DFT results

We ran HSE06 on Al substituting for In in Ti5In3 in P63/mcm (1 in 12) and found that its electronic density of states near the Fermi level (within about 0.4 eV) is 0.765 states/eV per atom.

We ran PBEsol on a neutral vacant C site in Ti₃C₂As in P6₃/mmc (supercell size: 48 atoms) and found that its electronic density of states near the Fermi level (within about 0.4 eV) is 0.456 states/eV per atom.

We ran HSE06 on a neutral Si-on-Au antisite defect in Cu₄AuSi in C2/m (supercell size: 24 atoms) and found that its electronic density of states near the Fermi level (within about 0.4 eV) is 0.249 states/eV per atom.

When Au8CdCu5Zn2 in P-1 (middle pair) is calculated with SOGGA11, the electronic density of states near the Fermi level (within about 0.4 eV) is 0.307 states/eV per atom.

We ran optPBE-vdW on N substituting for S (site 2 of 2) in BaHf4S8 in R-3m (1 in 16) and found that its electronic density of states near the Fermi level (within about 0.4 eV) is 0.303 states/eV per atom.

We ran r²SCAN on the neutral O interstitial in Fe₂La in Fd3̄m (supercell size: 24 atoms) and found that its electronic density of states near the Fermi level (within about 0.4 eV) is 0.820 states/eV per atom, its near-E_F spin polarization is -37.58 % and its maximum local spin moment is 2.422 μ_B.

We ran PBEsol on an Ag dopant on a Ni site in AuNiPdMn in I4̄m2 (1 of 8 replaced) and found that its electronic density of states near the Fermi level (within about 0.4 eV) is 0.858 states/eV per atom, its near-E_F spin polarization is -0.70 % and its maximum local spin moment is 3.800 μ_B.

We ran HSE06 on Al2W5 in R-3m and found that its electronic density of states near the Fermi level (within about 0.4 eV) is 0.513 states/eV per atom.

We ran HISS on Mo₂Ta₂S₅Se₃ in P3m1 and found that its electronic density of states near the Fermi level (within about 0.4 eV) is 0.293 states/eV per atom.

We ran PBEsol on Lu substituting for Sc in ScCuGa2 in P4/mmm (1 in 8) and found that its electronic density of states near the Fermi level (within about 0.4 eV) is 0.490 states/eV per atom.

We ran HSE03 on a neutral Rh interstitial in Al₅RhZr in P4/mmm (supercell size: 28 atoms) and found that its electronic density of states near the Fermi level (within about 0.4 eV) is 0.245 states/eV per atom.

We ran HSE06 on a neutral vacant W site (site 2 of 3) in W₃HfN₂ in P4mm (supercell size: 24 atoms) and found that its electronic density of states near the Fermi level (within about 0.4 eV) is 0.319 states/eV per atom.

When a neutral Hf vacancy (next to 12 Al, 1 Hf and 3 W) in Hf3WAl8 in Cm (36-atom cell) is calculated with r²SCAN, the electronic density of states near the Fermi level (within about 0.4 eV) is 0.350 states/eV per atom.

We ran r²SCAN on a neutral Sc-on-Ir antisite in Sc4IrAl3 in Pmmm (32-atom cell) and found that its electronic density of states near the Fermi level (within about 0.4 eV) is 0.559 states/eV per atom.

We ran PBEsol on a neutral vacant Co site in Co₂CuO₄ spinel (supercell size: 28 atoms) and found that its electronic density of states near the Fermi level (within about 0.4 eV) is 0.851 states/eV per atom, its near-E_F spin polarization is -9.40 %, its total magnetization of the cell is 3.011 μ_B and its maximum local spin moment is 0.294 μ_B.

We ran WC on Ta₂Ti₂Ge₃Si₅ in C2 and found that its electronic density of states near the Fermi level (within about 0.4 eV) is 0.320 states/eV per atom.

We ran LDA on CuKF₃ in Pm3̄m and found that its electronic density of states near the Fermi level (within about 0.4 eV) is 0.322 states/eV per atom.

When an Al dopant on a Pt site in Pd₂Pt₆B in Fm3̄m (1 of 24 replaced) is calculated with r²SCAN, the electronic density of states near the Fermi level (within about 0.4 eV) is 1.025 states/eV per atom.

When a Fe dopant on an Ir site in IrMgP in P2₁/c (1 of 8 replaced) is calculated with mBEEF, the electronic density of states near the Fermi level (within about 0.4 eV) is 0.270 states/eV per atom.

We ran LDA on a Zn dopant on a Ca site in AlCa₃O in Pm3̄m (1 of 24 replaced) and found that its electronic density of states near the Fermi level (within about 0.4 eV) is 0.538 states/eV per atom.

When Mn2Fe3Co in P3m1 is calculated with PBEsol, the electronic density of states near the Fermi level (within about 0.4 eV) is 1.161 states/eV per atom, the near-E_F spin polarization is 50.69 % and the maximum local spin moment is 2.380 μ_B.

When a P dopant on an As site (3-fold site) in SrAs₃ in C2/m (1 of 48 replaced) is calculated with r²SCAN+D3(BJ)-ATM, the electronic density of states near the Fermi level (within about 0.4 eV) is 0.087 states/eV per atom.

We ran r²SCAN+D3(BJ) on a Sb dopant on a Te site in a sheet of WTaS₃Te (1 of 6 replaced) and found that its electronic density of states near the Fermi level (within about 0.4 eV) is 0.446 states/eV per atom.

When a Sb dopant on a Cu site in L10 CuAu in P4/mmm (1 of 16 replaced) is calculated with r²SCAN+SOC, the electronic density of states near the Fermi level (within about 0.4 eV) is 0.291 states/eV per atom.